First-principles data

compound & symmetry & case & theory & remark & result \\
\hline
antipolar Pbca phase of Hf$_{0.5}$Zr$_{0.5}$O$_2$ with 6.25% Ce substitution on the cation sublattice & - & in-plane lattice fixed to the polar phase's (111) plane at -3% biaxial strain, most stable orientation of this phase, one Hf$_{15}$Zr$_{15}$Ce$_2$O$_{64}$ special quasirandom structure & r2SCAN+rVV10 & - & effective CN of Ce 6.7; average length of bonds to Ce 2.236 Å; effective CN of Hf 6.8; average length of bonds to Hf 2.116 Å; effective CN of Zr 6.8; average length of bonds to Zr 2.128 Å \\
gaseous SnH2(PMe3) & - & name: dihydrido(trimethylphosphine)tin & r2SCAN-D4//ωB97X-D3(BJ) & not checked against measurements & IP_vert 7.29 eV; adiabatic ionisation energy 6.72 eV; adiabatic EA (anion relaxes to weakly associated fragments) 0.31 eV; vertical photodetachment energy of the anion (loosely associated fragments) 1.58 eV \\
freestanding Hf$_{0.5}$Zr$_{0.5}$O$_2$ membrane with (101) faces and 12 cation layers, derived from the polar oIII polymorph (Pca2_1) & - & polarization along the c axis, alternating Hf/Zr layers, per 37 Å² surface cell: 3 adsorbed H$_2$O per side, 1 H⁺ moved from the positive to the negative side & one-shot HSE06 on r2SCAN+rVV10 orbitals and geometries & not checked against measurements & E$_{surf}$ (mean of both faces, relative to the crystal and free H2O at 0 K) 0.0 J/m²; energy above the monoclinic bulk (space group P21/c), with H$_2$O referenced to the free molecule at 0 K 59.1 meV per cation; bulk energy of the parent phase with respect to monoclinic P21/c bulk 66.1 meV per cation; H$_2$O uptake energy per cell with respect to the clean slab (negative values favor uptake) -8.901 eV \\
diamond cubic Si & Fd-3m & Be on Si's site, charge -1, spin 1/2, about C3v symmetry, nucleus: Si with 4 Si at 2.36 to 2.38 Å, 5.77 Å from the atom with the most spin, mean of 3 alike & HSE06 & probably depends on the cell's size; the isotropic part lacks core polarization & ²⁹Si isotropic hyperfine coupling constant -12.2 MHz; anisotropic ²⁹Si hyperfine constant b (A∥ = a + 2b) -5.03 MHz \\
F on O's site in amorphous In-Ga oxide (In:Ga = 1:2) & - & at an O site originally bonded to Ga at 1.85 Å, In at 2.12 Å, In at 2.19 Å, Ga at 2.21 Å, Fermi level at the conduction band minimum, against ½F2 and ½O2 & DD-PBE0 & a learned potential made the glass; not checked against measurements; one site in one model & defect formation energy E^f[X^q] for q = +1 0.18 eV \\
gaseous Rh(acac)(C2H4) & - & name: (acetylacetonato)(ethylene)rhodium & binary-encounter-Bethe (BEB) theory on Hartree-Fock orbitals with an ωB97M-V threshold & not checked against measurements; Hartree-Fock's electronic state may differ from DFT's & total electron-impact ionization cross section at 8 eV 0.177 Å²; total electron-impact ionization cross section at 10 eV 0.742 Å²; total electron-impact ionization cross section at 12 eV 1.85 Å²; total electron-impact ionization cross section at 15 eV 4.00 Å²; total electron-impact ionization cross section at 20 eV 8.89 Å²; total electron-impact ionization cross section at 30 eV 16.6 Å² \\
polar orthorhombic Hf$_{0.5}$Zr$_{0.5}$O$_2$ (space group Pca2_1) with 12.5% of the cations replaced by Al and 6.25% of the anions replaced by F & - & fully relaxed Hf$_{14}$Zr$_{14}$Al$_4$O$_{60}$F$_4$ supercell, one special quasi-random structure & HSE06 on r2SCAN+rVV10 geometries & not checked against measurements; a more distorted form of the stress-free polar phase is lower & theoretical bandgap energy (counting any defect levels) 5.7 eV \\
Co substituting for Pt in free-standing monolayer 1T-PtSe$_2$ & - & - & r2SCAN+rVV10 & such values missed their lab check & (0/−1) level relative to the valence band maximum 0.66 eV; (0/−1) level's depth below the conduction band minimum 0.92 eV; Fermi-level position of the 0/-1 charge-state transition, with the vacuum level as zero -5.29 eV \\
Sn$_4$As$_3$ & R$\bar{3}$m & r2SCAN-relaxed structure & LAK & without dispersion, so weakly bound layers or chains may lie too far apart & ρ₀λ product along a (constant mean free path approximation) 17.2 ×10⁻¹⁶ Ω m²; ρλ along the c axis at constant λ 31.2 ×10⁻¹⁶ Ω m²; constant-mean-free-path ρλ (harmonic mean over the three principal axes) 20.2 ×10⁻¹⁶ Ω m² \\
a-Al$_2$O$_3$ with a surface OH coverage of 7.2 per nm² & - & reaction [C4H10O3P]* + Ru(tmm)(CO)3 → [C4H10O3P]Ru(tmm)(CO)2* + CO (Ru(tmm)(CO)3 = tricarbonyl(trimethylenemethane)ruthenium) at a full inhibitor layer of butylphosphonic acid (bound by BuPO3H2 + OH* → PC4H10O3* + H2O; 5.4 per nm²), less one molecule per cell,, cell footprint 1.11 nm², gas pressure set to 10 Pa & transition-state theory on ωB97M-V//r2SCAN+rVV10 & not checked against measurements; one patch of a glass that a learned potential made; the reference layer relaxed to a lower form; the slab has a lower form; with estimated vibrations & log10 of the net turnover frequency in s⁻¹ at 150 °C, neglecting competing reactions -12.5; log10 of the net turnover frequency in s⁻¹ at 250 °C, neglecting competing reactions -10.4; log10 of the net turnover frequency in s⁻¹ at 350 °C, neglecting competing reactions -9.0 \\
hydrogenated amorphous Si network (H$_{12}$Si$_{108}$) in which 10% of the atoms are H & - & reaction Si-Si + NH3 → Si-NH2 + H-Si of one molecule with one Si-Si bond, min. found across such bonds & r2SCAN on r2SCAN+rVV10 geometries & the same calculation in r2SCAN+rVV10 missed its lab check on reaction energies; a learned potential made the glass; some cells of the glass have a lower form; the energy may include a settling of the glass & energy change on reaction, starting from the free gas and the gas-free glass (negative when favoured) -1.45 eV \\
LuRu & Pm$\bar{3}$m & - & r2SCAN + SOC + Boltzmann transport & the same calculation in r2SCAN missed its lab check & electron mean free path λ at 295 K, from the ρλ product and the phonon-limited resistivity 9.23 nm; current-weighted electron mean free path at 295 K 10.9 nm \\
ZrO2 & P42/nmc & interstitial Fe, with the pure elements as reservoirs & HSE06 & a lower state may be missing; an unsure finite-size correction; a hybrid suits this metal reservoir poorly; not checked against measurements & ΔE$_f$(q = +6) with the Fermi energy at the VBM -12.29 eV \\
HfO$_2$/Ge(001) interface & - & O atom (bonded to 3 Hf at 2.16 to 2.23 Å; 1.5 Å into the amorphous HfO2 from the interface) in a stack & HSE06 & one small model of the interface & net charge on O from ground-state IAO population analysis -0.88 e \\
tetragonal (P42/nmc) HfO2 with Ni on 6.25% of the cation sites and compensating vacancies on 3.12% of the O sites & - & stress-free, one quasi-random Hf30Ni2O62 cell & HSE06 on r2SCAN+rVV10 geometries & not checked against measurements; the tetragonal cell is distorted, and is tetragonal only on average & theoretical bandgap energy (counting any defect levels) 5.0 eV \\
few-layer WSe$_2$ with 4 layers stacked as AbA–CaC–AbA–BcB & - & stacking order: bottom → top, anions: uppercase & optB86b-vdW & not checked against measurements & VBM energy with the top-side vacuum level set to zero -5.128 eV; CBM energy referenced to the top-surface vacuum level -4.006 eV \\
4H-SiC & - & Cu$_{i}$ center, in the energetically most favorable arrangement on its migration route & PBEsol & a rival form or path lies close; not checked against measurements & minimum eigenvalue of the elastic dipole tensor P(q = +1), electron chemical potential at the VBM (positive for a defect that expands the host) 11.0 eV; intermediate principal component of the defect elastic dipole in charge state +1, Fermi energy at the valence-band maximum, positive for a defect that expands the host 15.7 eV; largest principal elastic dipole component, q = +1, Fermi level referenced to and set at the VBM (positive sign for lattice dilation) 15.7 eV \\
gas-phase ion-pair formation e⁻ + InBr3(OMe2) → InBr3⁻ + Me2O⁺ + e⁻ & - & - & ωB97M-V//ωB97X-D3(BJ) & not checked against measurements & thermochemical threshold at 0 K 8.28 eV \\
Sr$_2$Bi$_3$ & Pnna & r²SCAN geometry, cell setting with c < b < a & PBEsol & without dispersion, so weakly bound layers or chains may lie too far apart & ρ₀λ product along a (constant mean free path approximation) 116 ×10⁻¹⁶ Ω m²; resistivity–mean free path product for transport along b, constant-λ approximation 30.2 ×10⁻¹⁶ Ω m²; ρλ along the c axis at constant λ 33.9 ×10⁻¹⁶ Ω m²; constant-mean-free-path ρλ (harmonic mean over the three principal axes) 42.1 ×10⁻¹⁶ Ω m² \\
Pt in place of one Al atom 4.0 Å below the Al-terminated Al3Ti(110) surface & - & Pt relaxes off the site & RPBE on rescaled rev-vdW-DF2 geometries & the same calculation in rev-vdW-DF2 missed its lab check on pure metals & energy to replace one aluminum atom with platinum using the elemental solids as reservoirs -0.13 eV \\
H_i near the interfaces of the Hf$_{0.5}$Zr$_{0.5}$O$_2$/SiO$_2$/Si(001) stack & - & 1.4 Å into the amorphous Hf0.5Zr0.5O2 from interface 3, the second interface of SiO2 with Hf0.5Zr0.5O2, bonded to 1 O at charge +1, bonded to 1 Hf + 1 Zr at charge -1 & TASK & one site in one model; shallow levels aren't counted & preferred charge state for a Fermi level at the Si valence-band edge 1 e; thermodynamically stable charge state for E$_F$ at the Si CBM -1 e \\
bare (100) face of TiN & - & MoO2Br2 adsorbed on a full inhibitor layer of aniline (bound by aniline → C6H6N* + ½ H2; 4.5 per nm²), A = 1.78 nm² per cell & optB88-vdW//r2SCAN+rVV10 & not checked against measurements; it binds more strongly between the inhibitors; its electronic state is in doubt & non-dissociative adsorption energy (negative if bound) -0.51 eV \\
the gas-phase dissociative ionization e⁻ + Si(NMe2)2(OMe) → Si(NMe2)2⁺ + OCH3 + 2 e⁻ & - & - & r2SCAN-D4//ωB97X-D3(BJ) & not checked against measurements & thermochemical threshold at 0 K 10.18 eV \\
interstitial fluorine in amorphous indium gallium zinc oxide (In:Ga:Zn = 2:2:1) & - & fluoride site at q = -1, bond lengths F–Zn 2.05 Å, F–In 2.25 and 2.30 Å, Fermi level at the CBM, relative to ½F$_2$ & DD-PBE0 & a learned potential made the glass; not checked against measurements; one site in one model & defect formation energy E^f[X^q] for q = -1 -4.29 eV \\
slab model of the monoclinic HfO$_2$ ($\bar{1}$11) surface (P21/c, free-standing, 5 cation layers) & - & each surface carrying 4 added HF per 44 Å² & one-shot HSE06 on r2SCAN+rVV10 orbitals and geometries & not checked against measurements; sensitive to the arrangement of H; the k-mesh can miss a band edge & mean ionization potential (IP) of the top and bottom surfaces 7.46 eV; χ (mean of both faces) 1.56 eV; theoretical bandgap energy (counting any surface states) 5.9 eV \\
Pt(111)/wz-Al$_{0.67}$Sc$_{0.33}$N(0001)/Pt(111) heterostructure under short-circuit conditions & - & 8 cation planes thick, ordered alloy with zigzag chains of the rarer cation, fcc Pt strained to fit the film, abrupt single-domain model, with 1/3 H added for each outermost cation at its top interface & r2SCAN+rVV10 & not checked against measurements; such voltages were far off in lab checks, mostly with the wrong sign & built-in potential difference at zero D field (electron SBH, top minus bottom) 0.04 V \\
gaseous RuBr(CO)3 & - & name: bromotricarbonylruthenium & ωB97M-V//ωB97X-D3(BJ) & - & Ru 4d contribution to the orbital occupied by the extra electron at the optimized anion geometry 76 %; Ru 5s contribution to the orbital occupied by the extra electron at the optimized anion geometry 10 %; C 2p contribution to the orbital occupied by the extra electron at the optimized anion geometry 7 %; O 2p contribution to the orbital occupied by the extra electron at the optimized anion geometry 5 %; root-mean-square (RMS) radius of the orbital occupied by the extra electron in the geometry-optimized anion 1.4 Å \\
surface reaction CH$_3$C(C)CHC(ads) + O(ads) → CH$_2$C(C)CHC(ads) + OH(ads) on Ru(0001) & - & - & harmonic transition-state theory on rev-vdW-DF2 & this method missed its lab check on barriers & log10 of the forward reaction rate per site in s⁻¹ at unit coverages and 200 °C -2.0; log10 of the forward reaction rate per site in s⁻¹ at unit coverages and 300 °C 0.5; log10 of the forward reaction rate per site in s⁻¹ at unit coverages and 400 °C 2.3; log10(k$_{rev}$/s⁻¹) at 300 °C, per site at unit coverages 6.0 \\
[Ge(C$_2$H$_3$O$_2$)(OH)$_4$]⁻ dissolved in water & - & trigonal bipyramidal, singlet, ligand bound by 1 carboxyl O; ligand, in any protonation state: acetate & B3LYP-D4/C-PCM with 12 explicit outer waters & - & average Ge–O(carboxyl) bond length 2.106 Å; average germanium–hydroxide bond distance 1.810 Å; number of hydrogen bonds donated to outer-sphere water molecules 3; number of H-bonds accepted from outer-shell waters 6 \\
Cl substituting for Ru at the coincidence interface of RuAl(110) with Ti(0001) & - & one solute atom per 1.26 nm², matched at 10:18 surface cells, rotated by 5.3°, Ti strained by -2.2% and -4.2% & r²SCAN & not checked against measurements; an idealized interface, with no sites tried inside the Ti; a lower structure may exist; a lower, rearranged form isn't counted; the conductor would break within itself first & free-surface segregation energy from a substitutional site in bulk RuAl (negative if bound) (solute on the Ti fracture surface) -5.78 eV \\
coincidence interface of Rh(111) with two sheets of graphene & - & 13:16 interface supercell, layers twisted by 13.9°, graphene lattice strained -1.6% and -1.6% & r2SCAN+rVV10 & an idealized interface & lowest formation energy of an interfacial Rh vacancy (against bulk Rh) 1.14 eV; lowest formation energy of an interfacial Rh interstitial (against bulk Rh) 1.13 eV \\
cyclic surface species [C(CH$_2$CH$_3$)(SiI)CHCHCHCH] on the Si termination of NiSi$_2$(111) & - & - & rev-vdW-DF2 & - & adsorbate net charge from Bader charge analysis -0.99 e; adsorption-induced work function shift Δφ for a surface area of 1.15 nm² per adsorbate -0.35 eV; maximum harmonic vibrational wavenumber of the adsorbate 3097 cm^-1 \\